Calculated properties

Crystal & Symmetry & Case & Functional & Remark & Defect formation energy [eV] \\
\hline
tetragonal PtRhScY & P4mm, No. 99 & neutral scandium-on-yttrium antisite, 32-atom cell, μ$_i$ = μ$_i$(pure element) & HSE06 hybrid DFT & doubtful: it includes the strain energy of another functional's geometry & -0.15 \\
trigonal Mo$_2$WTaC$_4$ & P3m1, No. 156 & neutral tantalum vacancy defect, 32-atom cell, μ$_i$ = μ$_i$(pure element) & DFT (PBEsol) & - & 4.66 \\
monoclinic GaIn$_3$P$_2$Sb$_2$ & Pm, No. 6 & neutral indium vacancy defect (site 1 of 3), 32-atom cell, μ$_i$ = μ$_i$(pure element) & PET-OMat-S (machine-learned potential) & - & 1.17 \\
quadruple perovskite CaCu3Mn4O12 & Im-3 & neutral O vacancy, 40-atom cell, from the pure elements & r2SCAN meta-GGA & doubtful: the cells may be in different spin or electronic states, so their differences needn't come from the stated change & 2.83 \\
hexagonal Ga$_2$Ru$_3$Mg$_3$B & P$\bar{6}$2m, No. 189 & neutral magnesium-on-ruthenium antisite, 27-atom cell, μ$_i$ = μ$_i$(pure element) & DFT (PBEsol) & - & 0.52 \\
ScTiMn4 & F-43m & neutral Sc-on-Ti antisite, 24-atom cell, from the pure elements & r2SCAN meta-GGA & doubtful & 0.79 \\
cubic In$_2$Sc$_6$O & Fm$\bar{3}$m, No. 225 & neutral interstitial indium, 36-atom cell, μ$_i$ = μ$_i$(pure element) & DFT-LDA & doubtful: it includes the strain energy of another functional's geometry & 1.80 \\
Ga7P6Sb & R3m & neutral P vacancy (site 4 of 6), 42-atom cell, from the pure elements & PET-OMat-S (machine-learned potential) & - & 3.18 \\
tetragonal GaRhZr$_4$ & I422, No. 97 & neutral rhodium vacancy defect, 24-atom cell, μ$_i$ = μ$_i$(pure element) & r2SCAN meta-GGA & - & 2.62 \\
Mg3Sc2Au2Zn & P-4m2 & neutral Sc vacancy, 32-atom cell, from the pure elements & MACE-MPA-0 (machine-learned potential) & - & 0.81 \\
UBiTe & P4/nmm & neutral Bi vacancy, 24-atom cell, from the pure elements & r2SCAN meta-GGA & doubtful: it includes the strain energy of another functional's geometry & 0.87 \\
La4Te2SeS & P2/m & neutral La vacancy (next to 1 S, 2 Se and 3 Te), 32-atom cell, from the pure elements & SevenNet-0 (machine-learned potential) & - & 1.34 \\
InGaAl2N4 & P3m1 & neutral N vacancy (site 5 of 8), 48-atom cell, from the pure elements & MACE-MPA-0 (machine-learned potential) & - & 4.46 \\
InGaTe3 & P1 & neutral Ga-on-In antisite, 30-atom cell, from the pure elements & r²SCAN+D4 & - & 0.14 \\
monoclinic Sn$_3$In$_3$Au$_4$Sb$_2$ & Cm, No. 8 & neutral antimony-on-gold antisite (next to 5 In and 3 Sb), 36-atom cell, μ$_i$ = μ$_i$(pure element) & r²SCAN+SOC & doubtful: it includes the strain energy of another functional's geometry & 1.37 \\
trigonal RuZrI$_6$ & P31m, No. 157 & neutral zirconium-on-iodine antisite (site 2 of 2), 24-atom cell, μ$_i$ = μ$_i$(pure element) & PET-OMat-S (machine-learned potential) & doubtful: it includes the strain energy of another functional's geometry & 2.57 \\
NiC2N2S2 & C2/m & neutral N vacancy, 42-atom cell, from the pure elements & HSE06 hybrid DFT & doubtful: it includes the strain energy of another functional's geometry & 3.02 \\
rhombohedral ZnNi$_4$ & R$\bar{3}$m, No. 166 & neutral zinc vacancy defect, Ni-rich case, periodic cell with 35 atoms & SOGGA11 & doubtful: it includes the strain energy of another functional's geometry & -0.02 \\
trigonal GaMnVC & P$\bar{3}$m1, No. 164 & neutral manganese vacancy defect, 32-atom cell, μ$_i$ = μ$_i$(pure element) & r2SCAN meta-GGA & - & 2.14 \\
rhombohedral VKS$_2$O$_8$ & R$\bar{3}$, No. 148 & neutral interstitial oxygen, 36-atom cell, μ$_i$ = μ$_i$(pure element) & DFT (PBEsol) & - & -0.89 \\
orthorhombic Au$_3$YCa$_2$ & Cmmm, No. 65 & neutral calcium vacancy defect, 24-atom cell, μ$_i$ = μ$_i$(pure element) & r2SCAN meta-GGA & - & 1.57 \\
Mg3HfPd4 & I4/mmm & neutral Hf vacancy, 32-atom cell, from the pure elements & DFT (PBEsol) & - & 2.56 \\
Sc8Te & P-62m & neutral Sc vacancy (12-fold site), 27-atom cell, Sc-rich & HSE06 hybrid DFT & doubtful: it includes the strain energy of another functional's geometry & 1.87 \\
CsCl-type FeCo & - & neutral cobalt vacancy defect, Fe-rich case, periodic cell with 32 atoms & DFT (PBEsol) & - & 1.57 \\
trigonal AlCoFe & P3m1, No. 156 & neutral iron vacancy defect (14-fold site), 36-atom cell, μ$_i$ = μ$_i$(pure element) & DFT (PBEsol) & - & 1.03 \\
LiBH4 & Ama2 & neutral Li vacancy, 48-atom cell, from the pure elements & HSE06 hybrid DFT & doubtful: it includes the strain energy of another functional's geometry & 5.28 \\
rhombohedral PbBaF$_6$ & R$\bar{3}$m, No. 166 & neutral interstitial hydrogen, 24-atom cell, μ$_i$ = μ$_i$(pure element) & r²SCAN+rVV10 & - & 0.12 \\
monoclinic Au$_2$InSb & Pm, No. 6 & neutral gold vacancy defect (next to 2 Au, 4 In and 2 Sb), 32-atom cell, μ$_i$ = μ$_i$(pure element) & r2SCAN meta-GGA & - & 0.49 \\
Hf9In2Al & P4/mmm & neutral In vacancy, 24-atom cell, from the pure elements & DFT (PBEsol) & - & 3.56 \\
tetragonal CaBaSb & P4/nmm, No. 129 & neutral barium-on-calcium antisite, 24-atom cell, μ$_i$ = μ$_i$(pure element) & r2SCAN meta-GGA & - & 0.43 \\
Cd3HgS4 & P1 & neutral S vacancy (site 1 of 8), 32-atom cell, from the pure elements & DFT-LDA & doubtful: it includes the strain energy of another functional's geometry & 2.91 \\
tetragonal InTiHf$_2$C & P4/mmm, No. 123 & neutral carbon vacancy defect, 30-atom cell, μ$_i$ = μ$_i$(pure element) & DFT (PBEsol) & - & 2.30 \\